DFT results

formula  system  method  remark  Ru 3d5/2 chemical shift referenced to the substrate's own Ru 3d5/2 line [eV]
clean RuAl(110)  surface Ru atom (bonded to H, 6 Al and 4 Ru, and to C of the adsorbate; 0.1 Å above the adsorbate-free surface's top heavy atom; one of 2 alike) beside intact adsorbed NiCp2, coverage 1.00 × 10¹⁴ cm⁻²  RPBE ΔSCF on r2SCAN+rVV10 geometries  its lab check passed, but had no case like this; partly dissociated, with a bond stretched by over 18%  0.09